Computed values

We ran HSE06 + spin-orbit coupling on the yttrium bismuth sulfide YBiS3 in P21/m and found that its intrinsic Seebeck coefficient at 900 K with DOS scattering is 574 uV/K. We ran r2SCAN + spin-orbit coupling on rutile tin dioxide and found that its intrinsic Seebeck coefficient at 900 K with DOS scattering is -1003 uV/K.